According to r²SCAN, the (0 0 1) surface of Y2BiO2 (No. 139) has a WF of 5.3 eV.

At the r²SCAN level, the (1 1 0) surface of Sc12Cu5In (No. 71) shows a WF of 3.6 eV.

At the r²SCAN level, the (10-11) surface of Zn2Ni3SbO8 (No. 166) shows a WF of 4.3 eV.

At the r²SCAN level, the (1 1 4) surface of Nb3Mo (No. 123) shows a WF of 3.8 eV.

According to r²SCAN, the (0 0 1) surface of Ta2NbAu2 (No. 139) has a WF of 4.8 eV.

According to r²SCAN, the (1 0 1) surface of ordered Hf0.5Ti2.5C2 (No. 12) has a WF of 4.5 eV.

At the RPBE level, the (0 0 1) surface of Cu3Ag4 (No. 139) shows a WF of 4.0 eV.

According to r²SCAN, the (1 1 1) surface of Zr2WSi2 (No. 127) has a WF of 4.2 eV.